crystal & symmetry & theory & result \\
\hline
orthorhombic SiPN$_{3}$ & Pmn2$_{1}$ & HSE06 & computed smallest valence-to-conduction band separation at the same k-point 5.48 eV \\
orthorhombic CrRb$_{2}$Se$_{3}$ & Cmcm & r2SCAN & energy of antiparallel relative to parallel spins with identical cell and atomic positions 17.0 meV per magnetic atom; change in ferromagnetic stabilization energy per 1% increase in volume -0.31 meV per magnetic atom; ratio of local moment magnitudes in the ferromagnetic state to those in the antiferromagnetic state 1.00; relative volume difference between parallel and antiparallel spin alignments (parallel minus antiparallel) -0.12 % \\
monoclinic CaC$_{5}$H$_{2}$O$_{4}$N$_{2}$·H$_{2}$O & P2$_{1}$/c & r2SCAN & shear modulus of elasticity 19 GPa; Young's modulus 48 GPa \\
anti-Ruddlesden-Popper Ca$_{4}$Sb$_{2}$O & - & r2SCAN & density ρ 3.90 g/cc; decomposition energy ΔE$_{d}$ (compound minus competing phases) -71 meV/atom; cohesion energy 4.18 eV per atom \\